Formula, Case, Method, Remark, Result
amorphous SiO₂ with 4.1 OH/nm², "band of the O-H stretch of hydrogen-bonded OH bonded to Si (the 2nd highest in wavenumber of 3 such; one mode per cell) at the reacting site before the step O-H* + O-Hf(C5H5)(NMe2)2* → (O)2Hf(C5H5)(NMe2)* + HNMe2 (earlier: HfCp(NMe2)3 binds at O-H and loses NMe2 as HNMe2), simulation cell of 1.5 nm²", rev-vdW-DF2, "not checked against measurements; one small patch, and a learned potential made the glass", "infrared intensity (per cell, field normal to the surface) 4.8 km/mol"
"Si (001) (2×1 phase, H-capped elsewhere)", "band of the umbrella of GeH3 bonded to Ge (mixed with the umbrella of GeH3 bonded to Si; one mode per cell) at the reacting site after the step Ge2H6(g) → GeH3* + GeH3* (at neighbouring atoms of two dimers in one row (bare Si and bare Ge)), simulation cell of 2.4 nm²", r²SCAN+rVV10, "not checked against measurements; this method's intensities are noisy on Si and Ge, and weak ones by twofold or more; the product may have lower forms", "infrared intensity (per cell, field normal to the surface) 1.4 km/mol"
β-Si₃N₄(0001) surface terminated with 6.0 NH₂ and 6.0 NH per nm², "band of the N-H stretch of hydrogen-bonded NH2 bonded to two Si (the higher in wavenumber of 2 such; one mode per cell) at the reacting site after the step N-H* + MoF6 → N-MoF5* + HF, simulation cell of 1.5 nm²", GGA-PBEsol, "not checked against measurements; the product may have lower forms; rough, from few k-points", "infrared intensity (per cell, summed over both in-plane directions) 930 km/mol"
"α-Al₂O₃(0001) (hydroxylated, bridging OH: 15.3 nm⁻²)", "band of the Hf-O stretch of O bonded to two Al and Hf (mixed with the skeletal bend at Al bonded to six O; Al-O stretch of O bonded to two Al and Hf; one mode per cell) at the reacting site after the step O-HfCl3* + H2O → O-HfCl2(OH)* + HCl (earlier: HfCl4 binds at O-H and loses Cl as HCl), simulation cell of 1.4 nm²", GGA-PBEsol, not checked against measurements; the product may have lower forms, "infrared intensity (per cell, field normal to the surface) 100 km/mol"
hydroxylated monoclinic HfO₂(001) (bridging OH density 7.6 nm⁻²), "band of the bend of OH bonded to three Hf (mixed with the bend of OH bonded to two Hf; the higher in wavenumber of 2 such; one mode per cell) at the reacting site after the step O-H* + HfCl4 → O-HfCl3* + HCl, simulation cell of 1.1 nm²", r²SCAN+rVV10, not checked against measurements; the product may have lower forms, "infrared intensity (per cell, field normal to the surface) 78 km/mol"
otherwise H-covered Ge(110), "band of the bend of GeH bonded to three Ge (2 modes per cell) at the reacting site before the step SiH2Cl2(g) → SiHCl2* + H* (at two bonded surface atoms (bare Ge and bare Ge)), 1.4 nm² cell", rev-vdW-DF2, not checked against measurements, "infrared intensity (per cell, field normal to the surface) 1.7 km/mol"
AlN(101̄0) passivated with one NH₂ group on every outermost Al and one H atom on every outermost N, "band of the antisymmetric C-H stretch of CH3 bonded to N (the higher in wavenumber of 2 such; 3 modes per cell) at the reacting site after the step N-H* + Hf(NMe2)4 → N-Hf(NMe2)3* + HNMe2, simulation cell of 0.9 nm²", r²SCAN+rVV10, not checked against measurements; noisy force constants; the product may have lower forms, "infrared intensity (per cell, field normal to the surface) 27 km/mol"
"OH-covered monoclinic ZrO₂(1̄11) (2.3 terminal OH nm⁻², 2.3 bridging OH nm⁻², 2.3 H₂O nm⁻²)", "band of the bend of OH bonded to two Zr (the higher in wavenumber of 2 such; 3 modes per cell), simulation cell of 1.3 nm²", GGA-PBEsol, "not checked against measurements; rough, from few k-points", "infrared intensity (per cell, summed over both in-plane directions) 310 km/mol"
diamond(111) with each topmost C atom bonded to one H atom, "band of the bend of CH bonded to three C (mixed with the motion of the slab's own bonds; 8 modes per cell) at the reacting site after the step C-H* + MoO2Cl2 → C-MoO2Cl* + HCl, simulation cell of 0.9 nm²", GGA-PBEsol, "not checked against measurements; the product may have lower forms; rough, from few k-points", "infrared intensity (per cell, summed over both in-plane directions) 21 km/mol"